## Ba2AlNbO6 [Fm-3m], +3% uniaxial strain along [111]
DFT-HSE06 results
theoretical direct gap Eg,dir: 4.326 eV

## cuprous chromite (CuCrO2) [Cmcm, orthorhombic], pressure: 1.5 GPa
DFT-PBEsol results
distance from O to its farthest first-shell neighbor: 1.966 Å
relative change in volume ΔV/V0: -1.063 %

## AlZnIr2 [P4/mmm, tetragonal]
DFT-r2SCAN results
enthalpy of formation: -0.68 eV atom⁻¹

## TaGeAs [I4mm, tetragonal]
DFT-HSE06 results
cell volume per atom: 16.2 Å³ per atom

## wurtzite BeS [P63mc], +1.5% biaxial strain in the (11-20) plane, other dimensions held
DFT-r2SCAN results
mean distance to the closest neighbouring atom: 2.124 Å
min. Be–1NN distance: 2.124 Å
distance from Be to its farthest first-shell neighbor: 2.149 Å

## CmPt2 [Fd-3m, cubic]
PBEsol+SOC results
theoretical E_gap: 0.00 eV

## Cd5STe2Se2 [P1]
DFT-r2SCAN results
cell volume per atom: 30.5 Å³ per atom

## ordered Sn0.75Ge0.25O2 [P-4m2, tetragonal]
DFT (LDA) results
mean electronic dielectric constant ε∞: 4.020
long-wavelength index of refraction (isotropic average): 2.005
signed birefringence (nε − nω): 0.012

## MnIr2 [Cmmm], +3.6% uniaxial strain along [010], other dimensions held
BEEF-vdW results
magnetic moment per atom: 0.87 μB per atom

## Al3Ag4 [Immm, orthorhombic]
DFT-r2SCAN results
remark: without LO-TO splitting
highest optical phonon frequency at Γ: 286 cm^-1

## Bi2LuO4Cl [P4/mmm, tetragonal], with the lattice vectors of SmBi2O4Cl
HSEsol results
theoretical E_gap: 2.24 eV

## InTl3P2Sb2 [C2, monoclinic]
r2SCAN+rVV10+SOC results
remark: doubtful: the gap is so narrow that the bands may be crossed or inverted
theoretical direct gap Eg,dir: 0.044 eV

## chalcopyrite copper indium telluride, biaxially strained by -1.5% in the (110) plane
DFT-r2SCAN results
strain energy per atom: 3.940 meV per atom
direction-averaged in-plane stress σip (positive for tension): -1.400 GPa

## AgNiCaSi2 [F222, orthorhombic]
DFT-r2SCAN results
cell volume per atom: 17.0 Å³ per atom

## BiCsSeTe [R3m, rhombohedral]
DFT-HSE06 results
remark: doubtful
hole effective mass (harmonic mean over directions): 0.602 mₑ

## CaO [P63/mmc]
DFT-HSE06 results
theoretical E_gap: 4.81 eV
measured: CaO (rocksalt, Fm-3m): band gap = 6.9 eV